compound, symmetry, functional, result
monoclinic Pt1 Ru1 Ti1, Cm, r²SCAN, imaginary part of the dielectric constant due to interband transitions at 3 eV 31; imaginary part of the dielectric constant due to interband transitions at 5 eV 9.0
cubic Co1 Ir1 Y2, Fm3̄m, r²SCAN, imaginary part of the dielectric constant due to interband transitions at 3 eV 12; imaginary part of the dielectric constant due to interband transitions at 5 eV 11
trigonal C1 In4 N3 Ti8, P3̄m1, r²SCAN, imaginary part of the dielectric constant due to interband transitions at 0.5 eV 46; imaginary part of the dielectric constant due to interband transitions at 0.75 eV 33; imaginary part of the dielectric constant due to interband transitions at 1 eV 28; imaginary part of the dielectric constant due to interband transitions at 1.25 eV 25; imaginary part of the dielectric constant due to interband transitions at 1.5 eV 24; imaginary part of the dielectric constant due to interband transitions at 2 eV 22
monoclinic S1 Se5 Zr4, C2/m, r²SCAN, imaginary part of the dielectric constant due to interband transitions at 3 eV 6.8; imaginary part of the dielectric constant due to interband transitions at 5 eV 8.1
orthorhombic Al5 Ru6 Si1, Cmmm, r²SCAN, imaginary part of the dielectric constant due to interband transitions at 3 eV 12; imaginary part of the dielectric constant due to interband transitions at 5 eV 6.4
cubic Co1 Ga1 Rh1 Ta1, F4̄3m, r²SCAN, imaginary part of the dielectric constant due to interband transitions at 3 eV 20; imaginary part of the dielectric constant due to interband transitions at 5 eV 12
hexagonal C2 Ge1 Nb4 S1, P6̄m2, r²SCAN, imaginary part of the dielectric constant due to interband transitions at 3 eV 13; imaginary part of the dielectric constant due to interband transitions at 5 eV 10
tetragonal Au1 N1 Sc2 Ti1, P4/mmm, r²SCAN, imaginary part of the dielectric constant due to interband transitions at 0.5 eV 34; imaginary part of the dielectric constant due to interband transitions at 0.75 eV 23; imaginary part of the dielectric constant due to interband transitions at 1 eV 27; imaginary part of the dielectric constant due to interband transitions at 1.25 eV 15; imaginary part of the dielectric constant due to interband transitions at 1.5 eV 15; imaginary part of the dielectric constant due to interband transitions at 2 eV 22
tetragonal Mg1 Ru1 Sb1, P4/nmm, r²SCAN, imaginary part of the dielectric constant due to interband transitions at 3 eV 8.5; imaginary part of the dielectric constant due to interband transitions at 5 eV 8.7
tetragonal Ba1 Pt1 Si2 Sn1, I4mm, r²SCAN, imaginary part of the dielectric constant due to interband transitions at 3 eV 15; imaginary part of the dielectric constant due to interband transitions at 5 eV 7.8
monoclinic Bi2 Ni1 Sr1, C2/m, r2SCAN+rVV10, imaginary part of the dielectric constant due to interband transitions at 0.5 eV 70; imaginary part of the dielectric constant due to interband transitions at 0.75 eV 28; imaginary part of the dielectric constant due to interband transitions at 1 eV 17; imaginary part of the dielectric constant due to interband transitions at 1.25 eV 13; imaginary part of the dielectric constant due to interband transitions at 1.5 eV 15; imaginary part of the dielectric constant due to interband transitions at 2 eV 7.0
monoclinic In5 Zn2 Zr4, P2/m, r²SCAN, imaginary part of the dielectric constant due to interband transitions at 3 eV 17; imaginary part of the dielectric constant due to interband transitions at 5 eV 12